Compound; Symmetry; Theory; Result
Al₄BaS₇; Pmn2₁, #31; DFT-r2SCAN; "electron m* (∥ a) 0.25 m0; effective electron mass in the c direction 0.92 m0; electron effective mass along b 1.5 m0"
ordered K₀.₅Li₀.₅BiF₄; P1̄, #2; DFT-r2SCAN; "electron effective mass at 24° from [101̄] 0.53 m0; electron effective mass at 13° from [101] 0.55 m0; electron effective mass m* along a direction tilted 8° from the reciprocal axis b* 0.96 m0"
Bi₃CrO₇; C222₁, #20; r²SCAN+U; "effective electron mass in the c direction 1.2 m0; electron effective mass along b 1.6 m0; electron m* (∥ a) 2.1 m0"
AgAuBaGeSe₄; C2, #5; r²SCAN+rVV10; "electron effective mass along b 0.42 m0; me* at 17° from c 0.51 m0; electron effective mass at 17° from the normal to the bc plane 0.76 m0"
BaAgPuS3; Cmcm; r²SCAN+rVV10; "effective electron mass in the c direction 2.9 m0; electron m* (∥ a) 5.8 m0"
Ce₂Cs₃PuSe₆; C2/m, #12; r²SCAN+rVV10; electron effective mass at 3° from the normal to the bc plane 45 m0
Cl₂F₂Ni; P4/mbm, #127; r²SCAN+U+rVV10; "in-plane electron effective mass m*ab 0.66 m0; effective electron mass in the c direction 9.4 m0"
AcCs₃Se₆U₂; C2/m, #12; r²SCAN+rVV10; "electron m* at 8° relative to the a axis 0.36 m0; electron effective mass along b 0.37 m0; electron effective mass along a direction 8° from the reciprocal axis c* 0.61 m0"
In₂N₄Sr₃; C2/c, #15; DFT-r2SCAN; "me* at 12° from c 0.18 m0; electron effective mass along b 0.21 m0; electron effective mass at 12° from the normal to the bc plane 0.23 m0"
NaO₄RbRu; P2₁/m, #11; DFT-r2SCAN; "electron m* at 3° relative to the a axis 20 m0; electron effective mass along b 21 m0"
Ba4SeS3; P2/m; r²SCAN+rVV10; "effective electron mass in the c direction 0.43 m0; electron effective mass along b 0.75 m0; electron m* (∥ a) 0.79 m0"
ordered AgGaTe₀.₅Se₁.₅; C2, #5; r²SCAN+rVV10; "electron effective mass at 2° from the normal to the bc plane 0.095 m0; electron effective mass along b 0.11 m0; me* at 2° from c 0.11 m0"
B₃NaO₅; Pna2₁, #33; DFT-r2SCAN; "effective electron mass in the c direction 0.56 m0; electron effective mass along b 0.59 m0; electron m* (∥ a) 0.60 m0"
Al₂Br₈Zn; C2/m, #12; r²SCAN+rVV10; "electron m* at 12° relative to the a axis 0.61 m0; electron effective mass along b 0.93 m0; electron effective mass along a direction 12° from the reciprocal axis c* 1.2 m0"
C5H7N9; Pc; r²SCAN+rVV10; "me* at 3° from c 3.3 m0; electron effective mass along b 5.9 m0; electron effective mass at 3° from the normal to the bc plane 24 m0"
B₁₂H₁₂Li₂; P2₁/c, #14; DFT-r2SCAN; "electron effective mass along a direction 2° from the reciprocal axis c* 0.47 m0; electron effective mass along b 0.56 m0; electron m* at 2° relative to the a axis 0.59 m0"
AcCeCs₂Se₄; P2/m, #10; r²SCAN+rVV10; "electron effective mass along b 13 m0; electron m* (∥ a) 31 m0"
AgCs₂S₄V; Fddd, #70; r²SCAN+rVV10; "electron m* (∥ a) 3.8 m0; electron effective mass along b 5.6 m0; effective electron mass in the c direction 7.0 m0"
AcPaS₄; P4/mmm, #123; r²SCAN+rVV10; "in-plane electron effective mass m*ab 2.2 m0; effective electron mass in the c direction 2.5 m0"
SnGeTe2; Pm; r²SCAN+rVV10; "electron effective mass at 2° from the normal to the bc plane 0.14 m0; electron effective mass along b 0.18 m0; me* at 2° from c 0.36 m0"
In₃Na₄O₈Tl; R3̄m, #166; DFT-r2SCAN; "in-plane electron effective mass m*ab 0.28 m0; effective electron mass in the c direction 0.36 m0"
BaGe₃O₉Sr₂; P1̄, #2; DFT-r2SCAN; "electron effective mass at 9° from [11̄1̄] 0.43 m0; electron effective mass at 20° from [11̄1] 0.44 m0; electron effective mass at 18° from [110] 0.46 m0"
Ce₂Li₃NpSe₆; C2/m, #12; DFT-r2SCAN; "electron effective mass at 13° from [101] 1.0 m0; electron effective mass along b 1.3 m0; electron effective mass at 10° from [101̄] 1.4 m0"
Fe₂O₄Ti; C2/c, #15; r²SCAN+U; "electron effective mass at 5° from the normal to the bc plane 1.0 m0; me* at 5° from c 1.4 m0; electron effective mass along b 4.8 m0"